DFT results

PBEsol ΔSCF on r²SCAN geometries gives a pair made of a chlorine-for-oxygen substitution and a germanium-for-aluminum substitution in α-Al2O3 (charge 0, atom: Cl with 3 Al at 2.13 to 2.24 Å, 1 Ge at 2.46 Å and 5 O at 2.70 to 2.74 Å, part of the defect) (remark: such values missed their lab check, which had only other elements) a core-level Cl 2p binding-energy shift (relative to Cl on O's site at charge +1) of -0.98 eV.